First-principles data

crystal, space group, system, functional, remark, result
NiZr2, #140, "(101)-oriented surface, 4.0-Å-thick slab", DFT-PBEsol, -, mean NN distance 2.489 Å; slab thickness between the outermost nuclei 2.455 Å; shortest nearest-neighbor distance 2.418 Å
Fe3Mn, #187, "(11-20)-oriented surface, 6.1-Å-thick slab", DFT-PBEsol, doubtful, mean NN distance 2.320 Å; slab thickness between the outermost nuclei 4.721 Å; shortest nearest-neighbor distance 2.302 Å
WC-type ZrS, P-6m2, "(11-20) surface, 3.5 Å film", DFT-PBE, -, mean NN distance 2.601 Å; slab thickness between the outermost nuclei 2.489 Å; shortest nearest-neighbor distance 2.601 Å
CsCl-type MgRh, #221, "(110)-oriented surface, 10.9-Å-thick slab", DFT-PBEsol, -, mean NN distance 2.639 Å; slab thickness between the outermost nuclei 8.917 Å; shortest nearest-neighbor distance 2.596 Å
TiSiC2, P63mc, "(11-20) surface, 4.9 Å film", DFT-PBE, -, mean NN distance 1.881 Å; slab thickness between the outermost nuclei 3.404 Å; shortest nearest-neighbor distance 1.803 Å
CsCl-type ruthenium aluminide, -, "(110)-oriented surface, 6.4-Å-thick slab", DFT-PBE, -, mean NN distance 2.581 Å; slab thickness between the outermost nuclei 4.218 Å; shortest nearest-neighbor distance 2.574 Å
delta′-niobium nitride, -, "(10-10)-oriented surface, 5.1-Å-thick slab", DFT-PBEsol, -, mean NN distance 2.117 Å; slab thickness between the outermost nuclei 3.786 Å; shortest nearest-neighbor distance 2.101 Å
CrS2Ti, #164, "(10-10)-oriented surface, 11.7-Å-thick slab", DFT-PBE, -, mean NN distance 2.406 Å; slab thickness between the outermost nuclei 10.95 Å; shortest nearest-neighbor distance 2.336 Å
rock-salt zirconium nitride, -, "(001)-oriented surface, 4.6-Å-thick slab", DFT-r2SCAN, -, mean NN distance 2.231 Å; slab thickness between the outermost nuclei 2.325 Å; shortest nearest-neighbor distance 2.231 Å
Al2TaTi, #47, "(110)-oriented surface, 4.6-Å-thick slab", DFT-PBEsol, -, mean NN distance 2.738 Å; slab thickness between the outermost nuclei 2.599 Å; shortest nearest-neighbor distance 2.623 Å
antifluorite rubidium selenide, #225, "(110)-oriented surface, 23.0-Å-thick slab", DFT-r2SCAN, -, mean NN distance 3.447 Å; slab thickness between the outermost nuclei 19.99 Å; shortest nearest-neighbor distance 3.389 Å
ThCr2Si2-type Co2P2Sr, -, "(101)-oriented surface, 10.6-Å-thick slab", DFT-PBEsol, -, mean NN distance 2.338 Å; slab thickness between the outermost nuclei 9.617 Å; shortest nearest-neighbor distance 2.098 Å
cupric oxide, #131, "(101)-oriented surface, 10.1-Å-thick slab", DFT-PBEsol, -, mean NN distance 1.874 Å; slab thickness between the outermost nuclei 8.612 Å; shortest nearest-neighbor distance 1.823 Å
HfZrN, Pmn21, "(100) surface, 6.5 Å film", DFT-PBEsol, -, mean NN distance 2.120 Å; slab thickness between the outermost nuclei 4.692 Å; shortest nearest-neighbor distance 2.032 Å
Sc5InN6, C2/m, "(010) surface, 9.7 Å film", DFT-PBE, -, mean NN distance 2.128 Å; slab thickness between the outermost nuclei 7.976 Å; shortest nearest-neighbor distance 2.110 Å
Be3S2Se2Zn, #160, "(11-20)-oriented surface, 9.0-Å-thick slab", DFT-PBEsol, -, mean NN distance 2.133 Å; slab thickness between the outermost nuclei 8.302 Å; shortest nearest-neighbor distance 2.006 Å
AlAs3In2, #119, "(100)-oriented surface, 6.3-Å-thick slab", DFT-PBEsol, -, mean NN distance 2.550 Å; slab thickness between the outermost nuclei 4.824 Å; shortest nearest-neighbor distance 2.453 Å
BaBrPYb, #160, "(11-20)-oriented surface, 6.7-Å-thick slab", DFT-PBE, -, mean NN distance 2.879 Å; slab thickness between the outermost nuclei 4.805 Å; shortest nearest-neighbor distance 2.731 Å
gold, -, "(111)-oriented surface, 21.2-Å-thick slab", DFT-PBEsol, -, mean NN distance 2.900 Å; slab thickness between the outermost nuclei 19.00 Å; shortest nearest-neighbor distance 2.898 Å
molybdenum phosphide, #187, "(11-20)-oriented surface, 9.6-Å-thick slab", DFT-PBEsol, -, mean NN distance 2.407 Å; slab thickness between the outermost nuclei 8.298 Å; shortest nearest-neighbor distance 2.359 Å
magnesium, #166, "(0001)-oriented surface, 20.8-Å-thick slab", DFT-PBEsol, -, mean NN distance 3.160 Å; slab thickness between the outermost nuclei 18.10 Å; shortest nearest-neighbor distance 3.149 Å
LaPt2GeSi, P4/nmm, "(100) surface, 4.4 Å film", DFT-PBE, -, mean NN distance 2.553 Å; slab thickness between the outermost nuclei 2.834 Å; shortest nearest-neighbor distance 2.446 Å
ordered GaAs0.5Sb0.5, #156, "(11-20)-oriented surface, 10.6-Å-thick slab", DFT-r2SCAN, -, mean NN distance 2.486 Å; slab thickness between the outermost nuclei 9.099 Å; shortest nearest-neighbor distance 2.399 Å
CoMo2, #140, "(101)-oriented surface, 9.2-Å-thick slab", DFT-PBEsol, -, mean NN distance 2.424 Å; slab thickness between the outermost nuclei 7.582 Å; shortest nearest-neighbor distance 2.346 Å
Ni3Te2, #11, "(010)-oriented surface, 7.6-Å-thick slab", DFT-PBE, -, mean NN distance 2.453 Å; slab thickness between the outermost nuclei 6.217 Å; shortest nearest-neighbor distance 2.408 Å
InGaAlAs3, -, "(010) film, about 10 Å thick ({100} on the underlying tetragonal axes), with Sb for the outermost As", DFT-PBE, -, mean NN distance 2.539 Å; thickness excluding van der Waals radii 9.487 Å; distance from a substituted site to the nearest host atom in the film 2.615 Å
FeSi, -, "(001) film, about 9 Å thick, with Ni for the outermost Fe", DFT-PBEsol, -, mean NN distance 2.276 Å; thickness excluding van der Waals radii 7.250 Å; distance from a substituted site to the nearest host atom in the film 2.245 Å
CGe3, #115, "(100)-oriented surface, 5.4-Å-thick slab", DFT-PBEsol, -, mean NN distance 2.158 Å; slab thickness between the outermost nuclei 4.818 Å; shortest nearest-neighbor distance 1.950 Å
Mo2N, R-3m, "(11-20) surface, 5.8 Å film", DFT-PBE, -, mean NN distance 2.013 Å; slab thickness between the outermost nuclei 4.507 Å; shortest nearest-neighbor distance 1.949 Å
rutile vanadium dioxide, -, "(100)-oriented surface, 6.8-Å-thick slab", DFT-PBEsol, -, mean NN distance 1.822 Å; slab thickness between the outermost nuclei 6.469 Å; shortest nearest-neighbor distance 1.770 Å
GaIn2Sb3, #44, "(010)-oriented surface, 13.8-Å-thick slab", DFT-PBE, -, mean NN distance 2.763 Å; slab thickness between the outermost nuclei 11.88 Å; shortest nearest-neighbor distance 2.703 Å
copper indium oxide, #160, "(11-20)-oriented surface, 3.5-Å-thick slab", DFT-PBE, -, mean NN distance 1.961 Å; slab thickness between the outermost nuclei 2.192 Å; shortest nearest-neighbor distance 1.887 Å